First-principles data

compound  case  functional  remark  quadrupole coupling C_Q of ¹⁷O [MHz]  field-gradient asymmetry η
low-density a-InGaZnO$_{4}$ (ρ = 5.24 g/cm³)  O atom (bonded to 1 In, 1 Ga and 1 Zn; 2.85 Å from the defect) at an O vacancy holding one H (charge +1; as H on metal; the missing O was bonded to 1 In, 1 Ga and 1 Zn; nearest metals Ga at 1.6 Å, Zn at 2.1 Å, In at 2.5 Å, Zn at 3.0 Å and In at 3.6 Å)  r2SCAN  such values missed their lab check; a learned potential made the glass  5.46  0.33